DFT results

## amorphous InGaZnO4 (cooled at 270 K/ps), O atom (bonded to 3 In and 1 Ga; 3.94 Å from the defect) at an O vacancy (charge 0; the missing O was bonded to 2 In and 2 Zn; nearest metals Zn at 1.7 Å, In at 1.9 Å, In at 2.1 Å, Zn at 2.6 Å and Zn at 3.2 Å)
r²SCAN results
remark: such values missed their lab check; a learned potential made the glass; the sign means little, as η is near 1
¹⁷O quadrupole coupling constant (C_Q): 3.11 MHz
electric field gradient asymmetry parameter: 0.91